Simulation summary

DFT-PBEsol predicts that the (11-20) surface of CdAlSbS [R3m] (6.4 Å film) has a surface energy of 0.5 J/m².
DFT-PBEsol predicts that the (10-10) surface of Y2Co3Ge [P63/mmc] (13.4 Å film) has a surface energy of 1.7 J/m².
DFT-PBEsol predicts that the (11-20) surface of Ba2MgAu [R3m] (19.0 Å film) has a surface energy of 0.5 J/m².
DFT-PBEsol gives an intermetallic ThNiPb(110) slab [F-43m, no. 216] (13.9-Å-thick slab) a surface energy of 1.4 J/m².
r²SCAN+SOC predicts that a (100) slab of YSc2Sb3 (yttrium scandium antimonide) [I4/mmm, no. 139] (8.4-Å-thick slab) (remark: doubtful: it includes the strain energy of another functional's geometry) has a surface energy of 1.1 J/m².
PET-OMAD-S (machine-learned potential) predicts that an intermetallic Ag6ZnGa5(010) slab [C2/m, no. 12] (13.1-Å-thick slab) has a surface energy of 0.9 J/m².
DFT (r2SCAN) predicts that a (11-20) slab of Ta2RuNiSi2 (tantalum ruthenium nickel silicide) [R3m, no. 160] (4.1-Å-thick slab) has a surface energy of 2.5 J/m².
DFT (r2SCAN) gives an intermetallic CrRuIrGa(110) slab [F-43m, no. 216] (10.5-Å-thick slab) (remark: not the ground state; doubtful) a surface energy of 2.4 J/m².
DFT (LDA) gives a (11-20) slab of BaCuSi (barium copper silicide) [P-6m2, no. 187] (8.2-Å-thick slab) (remark: doubtful: it includes the strain energy of another functional's geometry) a surface energy of 0.9 J/m².
MACE-MPA-0 (machine-learned potential) predicts that the (10-10) surface of TaMo5 [P-3m1] (7.7 Å film) has a surface energy of 3.1 J/m².
BEEF-vdW predicts that an intermetallic CaBi(110) slab [P4/mmm, no. 123] (13.1-Å-thick slab) has a surface energy of 0.5 J/m².
DFT (r2SCAN) predicts that an intermetallic CoIn8(10-10) slab [P-62m, no. 189] (20.2-Å-thick slab) has a surface energy of 0.5 J/m².
vdW-DF3-opt1 gives a (11-20) slab of TaWMo2P4 (tantalum tungsten molybdenum phosphide) [P3m1, no. 156] (8.1-Å-thick slab) (remark: doubtful: it includes the strain energy of another functional's geometry) a surface energy of 2.7 J/m².
DFT-PBEsol predicts that the (0001) surface of Ba3MnN3 [P63/m] (13.6 Å film) has a surface energy of 0.5 J/m².
DFT (r2SCAN) predicts that the (110) surface of InGaSb2 [I-42d] (8.9 Å film) has a surface energy of 0.5 J/m².
HSEsol gives the (100) surface of Ir5Pt [Cmmm] (7.7 Å film) (remark: doubtful: it includes the strain energy of another functional's geometry) a surface energy of 3.5 J/m².
r²SCAN+SOC gives an intermetallic Ca6PdAu5(010) slab [Cmmm, no. 65] (22.6-Å-thick slab) (remark: doubtful: it includes the strain energy of another functional's geometry) a surface energy of 0.7 J/m².
rev-vdW-DF2 predicts that an intermetallic YRh2Zn2(100) slab [P4/mbm, no. 127] (14.4-Å-thick slab) (remark: doubtful: it includes the strain energy of another functional's geometry) has a surface energy of 1.9 J/m².
rMS-RPBEl predicts that a (001) slab of InGaTe3 (indium gallium telluride) [P2_1/c, no. 14] (22.1-Å-thick slab) (remark: doubtful: it includes the strain energy of another functional's geometry) has a surface energy of 0.2 J/m².
DFT-PBEsol predicts that a BaAg2SnS2Se2(100) slab [C2, no. 5] (12.3-Å-thick slab) has a surface energy of 0.3 J/m².
DFT (LDA) gives the (110) surface of MgY2Sc [P4/mmm] (12.4 Å film) (remark: doubtful: it includes the strain energy of another functional's geometry) a surface energy of 1.0 J/m².
DFT (LDA) gives a (11-20) slab of CaHfO3 (calcium hafnium oxide) [R-3, no. 148] (11.0-Å-thick slab) (remark: doubtful: it includes the strain energy of another functional's geometry) a surface energy of 1.5 J/m².
DFT (r2SCAN) gives a (10-10) slab of InNiF6 (indium nickel fluoride) [R-3, no. 148] (5.8-Å-thick slab) a surface energy of 0.6 J/m².
DFT-PBEsol predicts that an intermetallic ScVFe2(110) slab [P4/mmm, no. 123] (8.2-Å-thick slab) has a surface energy of 2.3 J/m².
PET-OMat-S (machine-learned potential) predicts that a (001) slab of V4CuTe8 (vanadium copper telluride) [F-43m, no. 216] (5.4-Å-thick slab) has a surface energy of 0.3 J/m².
r²SCAN+D3(BJ) gives a (10-10) slab of Cs2InBiI6 (cesium indium bismuth iodide) [R-3, no. 148] (10.2-Å-thick slab) a surface energy of 0.2 J/m².
hybrid DFT (HSE06) predicts that a Zn2SnSiN4(010) slab [Pmn2_1, no. 31] (11.2-Å-thick slab) has a surface energy of 1.1 J/m².
DFT (r2SCAN) predicts that an intermetallic PtNi2Cu3(11-20) slab [P3m1, no. 156] (7.8-Å-thick slab) (remark: doubtful) has a surface energy of 2.0 J/m².
DFT (r2SCAN) gives an intermetallic Nb2IrCo3(10-10) slab [P6_3/mmc, no. 194] (12.3-Å-thick slab) a surface energy of 2.7 J/m².
PET-OMat-S (machine-learned potential) gives a Sn2Ge3SeTe4(010) slab [Imm2, no. 44] (12.0-Å-thick slab) a surface energy of 0.1 J/m².
DFT-PBEsol gives an intermetallic Mo2Ni(101) slab [I4/mcm, no. 140] (9.2-Å-thick slab) a surface energy of 3.1 J/m².
DFT (r2SCAN) predicts that a (110) slab of MnGaB (manganese gallium boride) [Cmmm, no. 65] (5.5-Å-thick slab) (remark: doubtful: the cells may be in different spin or electronic states, so their differences needn't come from the stated change) has a surface energy of 1.7 J/m².